La<sub>2</sub>Pd<sub>4</sub>GeAs<sub>3</sub> (P-4m2), neutral Pd vacancy (site 3 of 3), calculated in a cell of 30 atoms by r2SCAN meta-GGA -> mean outward shift of the defect site's first shell of neighbours -0.145 Å, largest shift of a host atom 0.179 Å
W5Si3 (C2/c), Hf substituting for W (15-fold site), 1 in 20 by WC -> density of states within about 0.4 eV of the Fermi level 0.518 states/eV per atom